Simulation summary

formula	symmetry	system	theory	remark	result
interstitial Zn atom in fluorinated silicate glass (SiOF) containing 7% F	-	charge +2, Fermi level at mid-gap, mean over cells' lowest sites	r2SCAN meta-GGA	not checked against measurements; the glass is a bond-switching model	dissolution energy relative to bulk Zn 3.12 eV; insertion energy relative to an isolated Zn atom 1.64 eV
non-crystalline SiC hydrogenated to 42 at.% H (cell formula Si₄₀C₄₄H₆₀)	-	one HCl molecule, at one cell's lowest site, centred 2.93 Å from the nearest atom of the undisturbed glass, closest contact H to H 1.77 Å	r2SCAN+rVV10	not checked against measurements; the glass is a bond-switching model; for the intact gas, which may also react with the glass	incorporation energy E_inc (free-gas reference, negative means bound) -0.53 eV; ZPE correction to E_sol 0.03 eV
NiSi	No. 62	P at a vacancy trap on the Ni sublattice, P next to 5 Ni and 3 Si, one Si atom moved from its own site to a site of Ni, including the vacancy's formation, P taken from PH3 with release of H2, removed Ni referred to the pure element	PBEsol on rescaled r2SCAN geometries	not checked against measurements	E_sol (no ZPE) 2.63 eV; solution energy including r2SCAN zero-point energy 2.46 eV
an extra Mo atom in amorphous SiO2	-	charge +2, Fermi level at mid-gap, mean over cells' lowest sites	r2SCAN+rVV10 on r2SCAN geometries	not checked against measurements; a learned potential made the glass	dissolution energy relative to bulk Mo 4.95 eV; insertion energy relative to an isolated Mo atom -1.03 eV
Ni	No. 225	Cl at a vacancy trap site, ferromagnetic, Cl next to 12 Ni, including the vacancy's formation, Cl taken from HCl with release of H2	RPBE	not checked against measurements	E_sol (no ZPE) 3.44 eV; solution energy E_sol including zero-point energy 3.41 eV
TiSi2	Fddd	Ga on Ti's site, rich limits set by the pure elements or spontaneous vacancies, ignoring other compounds	PBEsol on r2SCAN geometries	not checked against measurements	solution energy of Ga under Ti-rich conditions, relative to bulk Ga 3.84 eV; solution energy of Ga under Si-rich conditions, relative to bulk Ga 1.84 eV
SiO₂ with an amorphous structure	-	one CO molecule, at one cell's lowest site, centred 3.26 Å from the nearest atom of the undisturbed glass, closest contact C to O 3.16 Å	rev-vdW-DF2 on r2SCAN+rVV10 geometries	not checked against measurements; a learned potential made the glass	incorporation energy E_inc (free-gas reference, negative means bound) -0.28 eV
Co atom inserted into amorphous CaMgSi₂O₆	-	charge 0, mean over cells' lowest sites	DD-PBE0 on r2SCAN geometries	not checked against measurements; a learned potential made the glass; this method may prefer other sites	insertion energy relative to an isolated Co atom -1.02 eV
ZrO₂ with an amorphous structure	-	one Ar atom, at one cell's lowest site, centred 2.24 Å from the nearest atom of the undisturbed glass, closest contact Ar to O 2.59 Å	r2SCAN on r2SCAN+rVV10 geometries	not checked against measurements; a learned potential made the glass	incorporation energy E_inc (free-gas reference, negative means bound) 1.49 eV
Al₂O₃ with an amorphous structure	-	one Ar atom, at one cell's lowest site, centred 2.48 Å from the nearest atom of the undisturbed glass, closest contact Ar to O 2.66 Å	rev-vdW-DF2 on r2SCAN+rVV10 geometries	not checked against measurements; a learned potential made the glass; bonds of the glass change; counted from a lower form of the glass	incorporation energy E_inc (free-gas reference, negative means bound) 1.46 eV
AlRh	No. 221	B at a vacancy trap on the Al sublattice, B next to 4 Rh and 1 Al, including the vacancy's formation, B taken from α-rhombohedral B, removed Al referred to the pure element	r2SCAN+rVV10 on rescaled r2SCAN geometries	not checked against measurements	E_sol (no ZPE) 3.24 eV
interstitial Cu atom in fluorinated silicate glass (SiOF) containing 7% F	-	charge 0, mean over cells' lowest sites	r2SCAN+rVV10 on r2SCAN geometries	not checked against measurements; the glass is a bond-switching model	dissolution energy relative to bulk Cu 3.57 eV; insertion energy relative to an isolated Cu atom -0.56 eV